{"formula": "Gd2ZrO5", "sg": "Cmcm", "case": "(001) surface, 10.9 Å film", "xc": "HSEsol", "computed E_g [eV]": 4.03}
{"formula": "TiRh5", "sg": "Cmmm, No. 65", "case": "Mn atom occupying a Ti lattice site (Mn_Ti), 1 in every 6 substituted", "xc": "HISS", "DOS near E_F (about ±0.4 eV) [states/eV per atom]": 0.607, "spin polarization near the Fermi level [%]": 3.88, "total spin magnetic moment of the cell [μ_B]": 2.068, "largest on-site spin moment [μ_B]": 4.373}
{"formula": "WC-type MoC", "case": "Co atom occupying a Mo lattice site (Co_Mo), 1 in every 18 substituted", "xc": "SCAN+rVV10", "remark": "doubtful: it includes the strain energy of another functional's geometry", "energy of substitution [eV]": 2.71}
{"formula": "ScNi2Au", "sg": "P4/mmm", "case": "neutral Sc-on-Ni antisite, 32-atom cell", "xc": "r2SCAN+rVV10", "remark": "doubtful", "DOS near E_F (about ±0.4 eV) [states/eV per atom]": 0.334}
{"formula": "Ti2RuAu", "sg": "P4/mmm", "case": "(110) surface, 8.6 Å film", "xc": "BEEF-vdW", "remark": "doubtful: it includes the strain energy of another functional's geometry", "E_surf [J/m2]": 1.68}
{"formula": "CdHg2S3", "sg": "Imm2", "case": "(100) surface, 10.4 Å film", "xc": "HSE06", "ionization potential (IP) [eV]": 6.21}
{"formula": "Cs2NaScH6", "case": "slab model of the (110) surface, thickness ≈ 9 Å, Br substituted for the outermost H", "xc": "HSE06", "computed smallest direct gap [eV]": 2.320}
{"formula": "La2Au4Ga3Si", "sg": "C222, No. 21", "case": "Cd atom occupying an Au lattice site (Cd_Au) (site 1 of 3), 1 in every 12 substituted", "xc": "PBEsol", "remark": "doubtful: it relaxed to a cell whose proportions differ from the given one's by over 8%", "energy of substitution [eV]": 0.52}
{"formula": "antifluorite Mg2C", "case": "Rh atom occupying a Mg lattice site (Rh_Mg), Rh doping level: 6.25%", "xc": "r²SCAN", "unit cell dimension a [Å]": 5.441, "⟨d_NN⟩ (dopant site, 4-fold coordination) [Å]": 2.259, "volume change per atom [%]": 0.742}
{"formula": "rocksalt YbAs", "case": "Y atom occupying an Yb lattice site (Y_Yb), 1 in every 16 substituted", "xc": "r²SCAN", "remark": "doubtful", "unit cell dimension a [Å]": 5.778, "⟨d_NN⟩ (dopant site, 6-fold coordination) [Å]": 2.899}
{"formula": "La2OS2", "case": "slab model of the (010) surface, ~8 Å thick, indexed on the ordered crystal's axes, outermost S replaced by Te", "xc": "HSE06", "computed E_g [eV]": 1.34}
{"formula": "MgMnC2O6", "sg": "R-3, No. 148", "case": "neutral Mn vacancy (V_Mn), 40 atoms/cell", "xc": "r²SCAN", "average displacement of first-nearest-neighbor atoms away from the defect site [Å]": 0.143, "maximum displacement of a host atom from its unrelaxed position [Å]": 0.221}
{"formula": "Ga2Al2NP3", "sg": "Pm, No. 6", "case": "O atom occupying a N lattice site (O_N) (next to 2 Al and 2 Ga), 1 in every 4 substituted", "xc": "r²SCAN", "unit cell dimension a [Å]": 7.422, "cell parameter along the b axis [Å]": 3.790, "c [Å]": 10.32, "volume change per atom [%]": 2.491}
{"formula": "Y2SeSTe", "sg": "Imm2, No. 44", "xc": "PBEsol", "bulk elastic modulus [GPa]": 44}
{"formula": "Rb3AuSn4", "sg": "Pmmn, No. 59", "case": "(100) facet, t_film = 10.6 Å", "xc": "HSE06", "computed smallest direct gap [eV]": 0.404}
{"formula": "Ca3SiO4Br2", "sg": "P-1, No. 2", "case": "(010) facet, t_film = 14.6 Å", "xc": "PBEsol", "E_surf [J/m2]": 0.48}